DFT results

crystal	space group	case	method	remark	result	measured
Mo₂Ga₂C	P6₃/mmc	-	SG4	-	density of states within about 0.4 eV of the Fermi level 0.434 states/eV per atom	-
NaNiO₆I(11-20) surface	P312	9.9 Å thick	DFT-PBEsol	-	net magnetic moment 0.11 μB/atom	-
FeGa	R-3m	-	DFT-PBEsol	-	density of states within about 0.4 eV of the Fermi level 0.749 states/eV per atom; spin polarisation near the Fermi level -30.50 %; largest spin moment on one atom 2.064 μB	-
Nb₈Rh(110) surface	I4/mmm	20.5 Å thick	DFT-HSE06	doubtful: it includes the strain energy of another functional's geometry	surface energy 2.63 J/m2	-
Rb₃OI	Pm-3m	substitutional Cl on the I site, 1 out of 7	DFT-HSE06	doubtful: it includes the strain energy of another functional's geometry	substitution energy -0.42 eV	-
KSO4	P-1	neutral O interstitial, 24-atom cell	AM05	-	calculated widest gap near the Fermi level 3.896 eV; calculated gap between filled and empty levels 3.896 eV	-
Cs₂MoF₆	P-3m1	substitutional K on the Cs site, 1 out of 6	DFT-r2SCAN	doubtful: the cells may differ in a second way, such as a distortion that only some of them made, so their differences needn't come from the stated change	substitution energy 0.19 eV	-
Nb₄VIr₅(110) surface	P4/mmm	8.0 Å thick	DFT-PBEsol	-	work function 4.68 eV	-
ZrCuSiP(100) surface	P4/nmm	7.1 Å thick	DFT-PBEsol	-	density of states within about 0.2 eV of the Fermi level 0.508 states/eV per atom	-
ordered GaAs₀.₈Sb₀.₂(100) surface	I-4m2	4.1 Å thick	DFT-r2SCAN	-	ionization energy 5.02 eV	-
Ca₂LaAu₂	-	(101) film, ≈8-Å-thick layer, indices in the ordered crystal's lattice basis	DFT-PBEsol	-	work function 2.95 eV	-
Y2Sc6O	Fm-3m	-	OFR2	-	density of states within about 0.4 eV of the Fermi level 1.510 states/eV per atom	-
La₂CuSi₂(010) surface	C2/m	4.2 Å thick	DFT-HSE06	doubtful	density of states within about 0.2 eV of the Fermi level 0.561 states/eV per atom	-
CuBSe₂	C2/m	substitutional P on the Se site (3-fold site), 1 out of 16	DFT-PBEsol	-	substitution energy 0.74 eV	-
Pb3O4	Pbam	P substituting for O (3-fold site), 1 in 16	DD-PBE0	-	calculated widest gap near the Fermi level 0.878 eV; calculated gap between filled and empty levels 0.000 eV	undoped Pb3O4 (red lead, P42/mbc): band gap 2.25 eV
TiNb₃B₄	Pmm2	substitutional Ga on the B site (site 4 of 4), 1 out of 16	DFT-PBEsol	-	density of states within about 0.4 eV of the Fermi level 0.306 states/eV per atom	-
Janus SnSSe	-	neutral S-site vacancy, 27-atom simulation cell, with respect to the elemental phases	MACE-MPA-0+D3(BJ) (machine-learned potential)	-	formation energy 1.83 eV	-
NaSO₂	P2/c	-	DFT-r2SCAN	-	calculated band gap 2.74 eV	-
ZrMnGa₅	P4/mmm	-	DFT-r2SCAN	-	density of states within about 0.4 eV of the Fermi level 0.384 states/eV per atom; spin polarisation near the Fermi level -7.64 %; largest spin moment on one atom 2.738 μB	-
SbN₂Te₂	P-1	neutral Sb-site vacancy, 35-atom host supercell	HSE06+D3(BJ)	-	density of states within about 0.4 eV of the Fermi level 0.204 states/eV per atom	-
Sc5Co2Au	Fmmm	Li substituting for Au, 1 in 4	DFT-r2SCAN	-	density of states within about 0.4 eV of the Fermi level 0.958 states/eV per atom	-
Ni6Zn2Ge	P-62m	(10-10) surface, 5.9 Å film	DFT-PBEsol	-	density of states within about 0.2 eV of the Fermi level 0.985 states/eV per atom	-
Li₂PtAl(110) surface	F-43m	10.6 Å thick	PET-MAD-S 1.6 (machine-learned potential)	-	surface energy 1.11 J/m2	-
VB₃(001) surface	C2/m	11.0 Å thick	DFT-PBEsol	-	density of states within about 0.2 eV of the Fermi level 0.470 states/eV per atom	-
Hf₃Zr₂TaN₆	P3m1	-	r²SCAN+rVV10	doubtful: it includes the strain energy of another functional's geometry	formation energy -1.91 eV/atom	-
HfZrMoIr(110) surface	F-43m	11.5 Å thick	r²SCAN+SOC	doubtful: it includes the strain energy of another functional's geometry	surface energy 2.42 J/m2	-
Fe₃As	P6₃/mmc	-	optB86b-vdW	-	net magnetic moment 1.46 μB/atom	-
Sr4Nb3O10	I4/mmm	neutral Nb vacancy (site 1 of 2), 34-atom cell, from the pure elements	PET-OMAD-S (machine-learned potential)	-	formation energy 2.91 eV	-
MgYPd₄Sn₂	R-3m	-	MACE-MPA-0 (machine-learned potential)	-	lowest optical phonon at the zone centre (negative if imaginary) 57.43 cm⁻¹	-
BaMg₁₁Zn	P-1	neutral antisite Zn on the Mg sublattice (next to 2 Ba, 9 Mg and 1 Zn), 26-atom host supercell	r²SCAN+rVV10	-	density of states within about 0.4 eV of the Fermi level 0.423 states/eV per atom	-
RuNiPt₄	Amm2	-	DFT-PBEsol	-	density of states within about 0.4 eV of the Fermi level 1.605 states/eV per atom; spin polarisation near the Fermi level -14.42 %; largest spin moment on one atom 0.689 μB; energy of mixing from RuNi5 and RuPt5 in the Amm2 structure -36.55 meV/atom	-
ordered Zr₀.₅Ti₀.₅Se₁.₅Te₀.₅	Pm	neutral antisite Te on the Ti sublattice (next to 6 Se), 24-atom simulation cell, with respect to the elemental phases	rev-vdW-DF2	doubtful: it includes the strain energy of another functional's geometry	formation energy 3.99 eV	-